DFT-HSE06 run on CaTi2Pt2 intermetallic (space group I4/mmm) finished: density of states within about 0.2 eV of the Fermi energy = 0.420 states/eV per atom, Voigt–Reuss–Hill shear modulus = 45.30 GPa, Hill-averaged Young's modulus = 121.2 GPa, C11 = 193.7 GPa, C12 = 88.66 GPa, C13 = 96.98 GPa
DFT-r2SCAN run on vanadium lead oxide VPbO2 (space group R-3m), uniaxially strained by -2% along [11-20] (remark: doubtful: the cells may be in different spin or electronic states, so their differences needn't come from the stated change) finished: density of states within about 0.2 eV of the Fermi energy = 0.429 states/eV per atom, mean Fermi speed = 3.743 10⁵ m/s, degree of spin polarisation around E_F = 82.29 %, E(ε) − E(0) = -15.28 meV/atom, uniaxial stress σ (positive in tension) = -1.357 GPa
DFT-r2SCAN run on palladium copper arsenide Pd2CuAs (space group Fm-3m) finished: density of states within about 0.2 eV of the Fermi energy = 0.378 states/eV per atom, mean Fermi speed = 7.039 10⁵ m/s, ħω_p (directional average) = 6.010 eV, ρ_0λ averaged over transport directions = 9.982 10⁻¹⁶ Ω m²
DFT-r2SCAN run on AuGeP (space group R3m) finished: density of states within about 0.2 eV of the Fermi energy = 0.314 states/eV per atom, mean Fermi speed = 10.28 10⁵ m/s
DFT (LDA) run on iridium indium boride Ir2In2B (space group Immm) finished: density of states within about 0.2 eV of the Fermi energy = 0.315 states/eV per atom
DFT-r2SCAN run on strontium platinum gallium silicide SrPtGa2Si (space group I4mm), with the lattice vectors of SrPtAl2Si finished: density of states within about 0.2 eV of the Fermi energy = 0.364 states/eV per atom, ħω_p (directional average) = 5.418 eV, Drude plasma frequency for light polarized in the basal plane = 5.536 eV, Drude plasma frequency for light polarized along c = 5.174 eV, ρ_0λ averaged over transport directions = 13.34 10⁻¹⁶ Ω m², ρ_0λ within the basal plane = 12.64 10⁻¹⁶ Ω m²
DFT (LDA) run on Fe3Cu (space group I4/mmm) finished: density of states within about 0.2 eV of the Fermi energy = 1.143 states/eV per atom, mean Fermi speed = 2.503 10⁵ m/s, degree of spin polarisation around E_F = -43.18 %, largest on-site spin moment = 2.411 μ_B
DFT-PBEsol run on CuSn intermetallic (space group P6/mmm) finished: density of states within about 0.2 eV of the Fermi energy = 0.395 states/eV per atom